Relaxed structures from a DFT study of the aqueous oxidation of the Si-C bond of Si(OSiH3)2(OH)-CH3 (a cluster model of a low-k organosilicate) by peracetic acid; 3 further explicit waters, multistep oxidation

They can include metastable forms and fragments. Learned potentials proposed many of the starting structures.

The reactants' complex (3 C, 20 H, 9 O and 3 Si atoms, singlet), relaxed in B3LYP-D4 in a continuum of water:
35
pbc="F F F"
O -0.972 1.524 -1.169
Si -1.566 0.127 -0.543
O -2.195 0.452 0.928
Si -2.356 0.097 2.523
O -0.343 -0.949 -0.334
Si 0.226 -2.43 -0.771
C -2.83 -0.547 -1.7
O 2.561 1.142 0.13
O 2.563 -0.033 0.945
C 1.707 0.053 1.978
C 1.733 -1.204 2.793
O 1.017 1.028 2.204
O 2.562 0.047 -2.23
O 0.468 1.212 -3.485
O 0.263 3.133 0.559
H -0.513 2.164 -0.553
H -1.514 -1.065 2.888
H -3.779 -0.227 2.792
H -1.968 1.277 3.33
H 0.26 -2.551 -2.248
H -0.658 -3.487 -0.221
H 1.588 -2.595 -0.221
H -3.679 0.147 -1.804
H -3.215 -1.512 -1.334
H -2.392 -0.707 -2.699
H 2.575 0.721 -0.796
H 2.544 -1.876 2.489
H 1.834 -0.933 3.854
H 0.764 -1.71 2.66
H 1.819 0.445 -2.758
H 3.37 0.245 -2.727
H -0.098 1.372 -2.691
H -0.045 0.605 -4.04
H -0.384 3.594 1.114
H 0.651 2.44 1.14

The products' complex (3 C, 20 H, 9 O and 3 Si atoms, singlet), relaxed in B3LYP-D4 in a continuum of water:
35
pbc="F F F"
O -1.768 -1.435 0.43
Si -0.152 -1.407 0.469
O 0.355 -2.838 1.04
Si 1.447 -4.07 0.994
O 0.518 -1.131 -0.983
Si 0.516 -1.399 -2.609
C 1.677 0.187 1.724
O 0.321 -0.209 1.484
O -0.713 1.746 -1.96
C 0.177 2.261 -1.279
C 1.592 2.396 -1.76
O -0.019 2.716 -0.061
O -2.369 2.449 0.997
O -1.557 0.93 3.128
O -2.92 0.548 -0.94
H -2.244 -0.725 -0.081
H 2.419 -3.84 -0.102
H 0.722 -5.341 0.765
H 2.159 -4.127 2.291
H 0.98 -2.784 -2.87
H -0.851 -1.232 -3.155
H 1.445 -0.439 -3.241
H 2.165 0.481 0.782
H 1.662 1.047 2.406
H 2.243 -0.635 2.188
H -0.839 0.494 2.611
H 2.028 3.349 -1.43
H 2.18 1.582 -1.305
H 1.64 2.299 -2.851
H -2.823 1.804 0.415
H -0.975 2.589 0.284
H -2.153 1.943 1.82
H -1.102 1.437 3.818
H -3.587 0.349 -1.613
H -2.171 1 -1.406

An intermediate (3 C, 20 H, 9 O and 3 Si atoms, singlet), relaxed in B3LYP-D4 in a continuum of water:
35
pbc="F F F"
O -2.22 0.309 -0.588
Si -0.307 0.028 -1.034
O 0.043 0.009 0.595
Si 0.279 1.07 1.835
O -0.441 1.488 -1.796
Si 0.48 2.696 -2.426
C -0.787 -1.595 -1.795
O 1.432 0.021 -1.546
O 2.12 -1.084 -0.944
C 2.994 -0.709 0.013
C 3.581 -1.918 0.681
O 3.236 0.446 0.293
O -0.532 -2.594 1.582
O -3.056 -1.525 1.171
O -2.743 2.805 0.257
H -2.577 -0.337 0.089
H 1.227 0.456 2.791
H -1.009 1.324 2.525
H 0.816 2.353 1.326
H -0.433 3.825 -2.725
H 1.14 2.263 -3.681
H 1.506 3.148 -1.456
H -1.17 -1.399 -2.811
H -1.586 -2.101 -1.235
H 0.072 -2.274 -1.883
H -2.434 1.227 -0.266
H 3.017 -2.086 1.613
H 4.629 -1.719 0.938
H 3.497 -2.815 0.054
H -0.228 -2.682 2.499
H -0.139 -1.755 1.266
H -2.212 -1.97 1.426
H -3.404 -1.147 1.992
H -2.78 2.853 1.226
H -2.009 3.391 0.014
